Compound	Symmetry	Case	expt.	Method	Remark	γ_surf [J m⁻²]
(010)-oriented orthorhombic-I ZrO2 surface	-	film 10.0 angstroms in thickness	ZrO2 (amorphous): mean surface energy 0.7 J/m² (surface enthalpy, derived from calorimetric data)	r²SCAN+rVV10	doubtful: it includes the strain energy of another functional's geometry	2.1
IrF4	Fdd2	(100) surface, 14.0 Å film	-	HISS	doubtful: it includes the strain energy of another functional's geometry	0.9